{"compound": "am-InGaZnO₄", "system": "Ga atom (bonded to 6 O; 3.72 Å from the defect) at an O vacancy (charge +2; the missing O was bonded to 2 In, 1 Ga and 1 Zn; nearest metals Ga at 2.2 Å, Zn at 2.4 Å, In at 2.4 Å, In at 3.0 Å and Zn at 3.4 Å)", "method": "r²SCAN", "remark": "not checked against measurements; a learned potential made the glass; without the cell's charged background, about 0.2 eV higher per unit of positive charge; with the core hole its sign may differ", "initial-state Ga 1s binding-energy shift (relative to its element's mean in the defect-free film) [eV]": -0.14, "initial-state Ga 1s binding-energy shift (relative to the same atom without the defect) [eV]": -0.16}
{"compound": "am-Ga₂O₃", "system": "Ga atom (bonded to 5 O; 3.47 Å from the defect) at an O vacancy holding one H (charge +1; as H on metal; the missing O was bonded to 3 Ga; nearest metals Ga at 1.7 Å, Ga at 2.5 Å, Ga at 2.6 Å, Ga at 3.6 Å and Ga at 3.6 Å)", "method": "r²SCAN", "remark": "not checked against measurements; a learned potential made the glass; includes a lasting rearrangement of the glass; without the cell's charged background, about 0.2 eV higher per unit of positive charge; with the core hole its sign may differ", "initial-state Ga 1s binding-energy shift (relative to its element's mean in the defect-free film) [eV]": -0.01, "initial-state Ga 1s binding-energy shift (relative to the same atom without the defect) [eV]": -0.09}
{"compound": "a-In–Ga–Zn–O with cation ratio In:Ga:Zn = 1:3:2", "system": "Ga atom (bonded to 4 O; 3.89 Å from the defect) at an O vacancy holding one H (charge +1; as H on metal; the missing O was bonded to 3 Ga; nearest metals Ga at 1.7 Å, Ga at 2.0 Å, Ga at 2.2 Å, Ga at 3.5 Å and Ga at 3.5 Å)", "method": "r²SCAN", "remark": "not checked against measurements; a learned potential made the glass; without the cell's charged background, about 0.2 eV higher per unit of positive charge; with the core hole its sign may differ", "initial-state Ga 1s binding-energy shift (relative to its element's mean in the defect-free film) [eV]": 0.46, "initial-state Ga 1s binding-energy shift (relative to the same atom without the defect) [eV]": 0.02}
{"compound": "a-InGaO (In:Ga = 1:5)", "system": "Ga atom (neighbours O at 1.82, 1.90, 1.97 and 1.98 Å; H at 1.74 Å; nearest metal Ga at 2.79 Å; 1.74 Å from the defect) at interstitial H (charge -1; as H on metal; nearest metals Ga at 1.7 Å, In at 2.0 Å, Ga at 3.1 Å, Ga at 3.2 Å and Ga at 3.2 Å)", "method": "r²SCAN", "remark": "not checked against measurements; a learned potential made the glass; usually not the lowest form at this charge; includes a lasting rearrangement of the glass; without the cell's charged background, about 0.2 eV higher per unit of positive charge; with the core hole its sign may differ", "initial-state Ga 1s binding-energy shift (relative to its element's mean in the defect-free film) [eV]": -0.36, "initial-state Ga 1s binding-energy shift (relative to the same atom without the defect) [eV]": -0.10}